r2SCAN gives GaCo4CuS8 in F-43m (remark: signs depend on the cell's orientation) a linear electro-optic coefficient r41 of -0.69 pm/V.